When the gas-phase silylation Ni(CH2CHCH2)Cp + SiH4 → Ni(CH2CHCH2)(SiH3) + CpH is calculated with ωB97X-D3(BJ), the activation entropy at 298 K and 1 bar relative to the separated reactants on the singlet surface is -146.8 J/(mol K) and the ZPE contribution to ΔH‡ relative to the separated reactants on the singlet surface is 1.1 kJ mol⁻¹. When the gas-phase oxidative addition Ru(C2H5)Cp(CO) + Si2H6 → Ru(C2H5)(SiH3)2Cp(CO) is calculated with ωB97X-D3(BJ), the activation entropy at 298 K and 1 bar relative to the separated reactants on the singlet surface is -168.9 J/(mol K) and the ZPE contribution to ΔH‡ relative to the separated reactants on the singlet surface is 8.2 kJ mol⁻¹. We ran ωB97X-D3(BJ) on the gas-phase addition MoO2Cl2 + H2 → Mo(OH)2Cl2 and found that its activation entropy at 298 K and 1 bar relative to the separated reactants on the singlet surface is -126.8 J/(mol K) and its ZPE contribution to ΔH‡ relative to the separated reactants on the singlet surface is 8.2 kJ mol⁻¹. We ran ωB97X-D3(BJ) on the gas-phase oxidative addition RhCl(PF3)2 + HCl → RhHCl2(PF3)2 and found that its activation entropy at 298 K and 1 bar relative to the separated reactants on the singlet surface is -143.9 J/(mol K) and its ZPE contribution to ΔH‡ relative to the separated reactants on the singlet surface is 1.1 kJ mol⁻¹. When the gas-phase protolysis In(CH3)3 + CH3OH → In(CH3O)(CH3)2 + CH4 is calculated with ωB97X-D3(BJ), the activation entropy at 298 K and 1 bar relative to the separated reactants on the singlet surface is -165.4 J/(mol K) and the ZPE contribution to ΔH‡ relative to the separated reactants on the singlet surface is -5.0 kJ mol⁻¹. We ran ωB97X-D3(BJ) on the gas-phase reaction MoO2Br2 + Si(OH)2(OSiH3)2 → MoO2(OSi(OH)(OSiH3)2)Br + HBr (second reactant: a molecular model of a geminal silanol; surface modeled: silica) (remark: another of the model's groups binds in the highest saddle, which may lie too low) and found that its activation entropy at 298 K and 1 bar relative to the separated reactants on the singlet surface is -217.5 J/(mol K) and its ZPE contribution to ΔH‡ relative to the separated reactants on the singlet surface is -7.8 kJ mol⁻¹. When TiF4 + SiH2Cl2 → TiClF3 + SiH2ClF (gas-phase ligand exchange) is calculated with ωB97X-D3(BJ), the activation entropy at 298 K and 1 bar relative to the separated reactants on the singlet surface is -157.9 J/(mol K) and the ZPE contribution to ΔH‡ relative to the separated reactants on the singlet surface is 3.9 kJ mol⁻¹. When the gas-phase ligand exchange In(CH3)3 + SiCl4 → In(CH3)2Cl + SiCl3CH3 is calculated with ωB97X-D3(BJ), the activation entropy at 298 K and 1 bar relative to the separated reactants on the singlet surface is -189.8 J/(mol K) and the ZPE contribution to ΔH‡ relative to the separated reactants on the singlet surface is 7.6 kJ mol⁻¹. When the gas-phase oxidative addition Co(CO)2(NO) + H2O → CoH(OH)(CO)2(NO) is calculated with ωB97X-D3(BJ) (remark: spin-contaminated), the activation entropy at 298 K and 1 bar relative to the separated reactants on the singlet surface is -142.6 J/(mol K) and the ZPE contribution to ΔH‡ relative to the separated reactants on the singlet surface is -3.6 kJ mol⁻¹. We ran ωB97X-D3(BJ) on the gas-phase oxidative addition IrCp(CO) + SiH2Cl2 → IrH(SiHCl2)Cp(CO) and found that its activation entropy ΔS‡ at 298 K and 1 bar (triplet pathway, relative to isolated reactants) is -170.5 J/(mol K) and its zero-point energy contribution to the activation enthalpy relative to the separated reactants on the triplet pathway is -1.1 kJ mol⁻¹. When the gas-phase reaction Ru(C6H6) + Si(OH)(NH2)3 → RuH(OSi(NH2)3)(C6H6) (second reactant: a molecular model of a silanol on nitride; surface modeled: silicon nitride) is calculated with ωB97X-D3(BJ) (ωB97X-V for some structures) (remark: another of the model's groups binds in the highest saddle, which may lie too low), the activation entropy at 298 K and 1 bar relative to the separated reactants on the singlet surface is -196.2 J/(mol K) and the ZPE contribution to ΔH‡ relative to the separated reactants on the singlet surface is -1.4 kJ mol⁻¹. We ran ωB97X-D3(BJ) on the protonolysis reaction IrF6 + HN(CH3)2 → Ir(N(CH3)2)F5 + HF in the gas phase and found that its activation entropy at 298 K and 1 bar (from separated reactants, quartet path) is -117.4 J/(mol K) and its zero-point contribution to the activation enthalpy (from separated reactants, quartet path) is -9.6 kJ/mol. When RhCl(PF3)2 + N2H4 → Rh(NH2)2Cl(PF3)2 (gas phase, oxidative addition) is calculated with ωB97X-D3(BJ) (remark: a structure keeps a stray imaginary mode), the activation entropy ΔS‡ at 298 K and 1 bar (triplet pathway, relative to isolated reactants) is -160.0 J/(mol K) and the zero-point energy contribution to the activation enthalpy relative to the separated reactants on the triplet pathway is -5.6 kJ mol⁻¹. When the gas-phase reaction Si(CH3)3(NHSi(CH3)3) + cyclo[NHSiH2NHSiH2] → Si(CH3)3(cyclo[NSiH2NHSiH2]) + Si(CH3)3(NH2) (second reactant: a molecular model of a silazane ring of two Si; surface modeled: silicon nitride) is calculated with ωB97X-D3(BJ) (remark: a structure keeps a stray imaginary mode), the activation entropy at 298 K and 1 bar relative to the separated reactants on the singlet surface is -198.1 J/(mol K) and the ZPE contribution to ΔH‡ relative to the separated reactants on the singlet surface is 5.5 kJ mol⁻¹. We ran ωB97X-D3(BJ) on the gas-phase reaction HfCpCl3 + Si(OSiH3)3 → HfCpCl2 + SiCl(OSiH3)3 (second reactant: a molecular model of an E′ centre, which is a threefold Si with an unpaired electron; surface modeled: silica) and found that its Δ‡S at 298 K and 1 bar (doublet PES, referenced to separated reactants) is -227.9 J/(mol K) and its zero-point energy correction to the activation enthalpy from separated reactants (doublet pathway) is 5.7 kJ mol⁻¹. When the abstraction MoOCl3(g) + CH3(g) → MoOCl2(g) + CH3Cl(g) is calculated with ωB97X-D3(BJ), the activation entropy ΔS‡ at 298 K and 1 bar (triplet pathway, relative to isolated reactants) is -135.4 J/(mol K) and the zero-point energy contribution to the activation enthalpy relative to the separated reactants on the triplet pathway is 10.3 kJ mol⁻¹. When the gas-phase ligand exchange Ti(N(CH3)2)4 + SiH2Cl2 → Ti(N(CH3)2)3Cl + SiH2ClN(CH3)2 is calculated with ωB97X-D3(BJ), the activation entropy at 298 K and 1 bar relative to the separated reactants on the singlet surface is -225.2 J/(mol K) and the ZPE contribution to ΔH‡ relative to the separated reactants on the singlet surface is 17.6 kJ mol⁻¹. We ran ωB97X-D3(BJ) on SiH(CH3)3 + BH3 → SiH2(CH3)2 + BH2CH3 (gas-phase ligand exchange) and found that its activation entropy at 298 K and 1 bar relative to the separated reactants on the singlet surface is -148.0 J/(mol K) and its ZPE contribution to ΔH‡ relative to the separated reactants on the singlet surface is 16.5 kJ mol⁻¹. When the gas-phase reaction MoOF4 + Si(OH)(OSiH3)3 → MoO(OH)F3 + SiF(OSiH3)3 (second reactant: a molecular model of a lone silanol; surface modeled: silica) is calculated with ωB97X-D3(BJ), the activation entropy at 298 K and 1 bar relative to the separated reactants on the singlet surface is -223.1 J/(mol K) and the ZPE contribution to ΔH‡ relative to the separated reactants on the singlet surface is 6.8 kJ mol⁻¹. When the gas-phase protolysis IrCp(CO)2 + N2H4 → Ir(NH2NH)(CO)2 + CpH is calculated with ωB97X-D3(BJ), the activation entropy at 298 K and 1 bar relative to the separated reactants on the singlet surface is -163.8 J/(mol K) and the ZPE contribution to ΔH‡ relative to the separated reactants on the singlet surface is -5.9 kJ mol⁻¹. When the gas-phase metathesis of TiI4 with SiH3N(CH3)2 to form Ti(N(CH3)2)I3 and SiH3I is calculated with ωB97X-D3(BJ), the activation entropy at 298 K and 1 bar relative to the separated reactants on the singlet surface is -192.3 J/(mol K) and the ZPE contribution to ΔH‡ relative to the separated reactants on the singlet surface is 6.6 kJ mol⁻¹. We ran ωB97X-D3(BJ) on the gas-phase reaction SiCl3(CH2CH2CH3) + HOSiH2OSiH2OH → SiCl2(CH2CH2CH3)(OSiH2OSiH2OH) + HCl (path: proton relay through the neighboring OH; second reactant: a molecular model of a pair of neighbouring silanols; surface modeled: silica) and found that its activation entropy at 298 K and 1 bar relative to the separated reactants on the singlet surface is -226.5 J/(mol K) and its ZPE contribution to ΔH‡ relative to the separated reactants on the singlet surface is -1.2 kJ mol⁻¹. When Ir(CH2CHCH2)(CO)3 + HCOOH → Ir(HCOO)(CO)3 + CH3CHCH2 (gas-phase protonolysis) is calculated with ωB97X-D3(BJ), the activation entropy at 298 K and 1 bar relative to the separated reactants on the singlet surface is -161.4 J/(mol K) and the ZPE contribution to ΔH‡ relative to the separated reactants on the singlet surface is -10.8 kJ mol⁻¹. When the gas-phase protolysis Ir(EtCp)(chd) + HCOOH → Ir(HCOO)(chd) + EtCpH (EtCpH: 1-ethylcyclopentadiene, chd: 1,3-cyclohexadiene) is calculated with ωB97X-D3(BJ), the activation entropy at 298 K and 1 bar relative to the separated reactants on the singlet surface is -174.1 J/(mol K) and the ZPE contribution to ΔH‡ relative to the separated reactants on the singlet surface is -12.4 kJ mol⁻¹.